Formula & Symmetry & Method & Result \\
\hline
YAg$_2$Al$_2$ & I4/mmm & r2SCAN meta-GGA & imaginary part of the interband dielectric function at 0.5 eV 47; imaginary part of the interband dielectric function at 0.75 eV 33; imaginary part of the interband dielectric function at 1 eV 28; imaginary part of the interband dielectric function at 1.25 eV 15; imaginary part of the interband dielectric function at 1.5 eV 11; imaginary part of the interband dielectric function at 2 eV 6.8 \\
RhPd$_6$Pt$_5$ & Immm & r2SCAN meta-GGA & electronic density of states at the Fermi level N(E$_F$) 1.33 per eV per atom \\
rock-salt dysprosium arsenide & - & r2SCAN meta-GGA & avg. Bader vol. (Dy) 16.8 Å3; avg. Bader vol. (As) 32.0 Å3 \\
Hf$_2$Zn$_3$Al & Fmmm & r2SCAN meta-GGA & 400–700 nm absorption cross section per volume of a sphere in water in the small-particle limit 15 μm²/μm³; 700–1350 nm absorption cross section per volume of a sphere in water in the small-particle limit 6.0 μm²/μm³ \\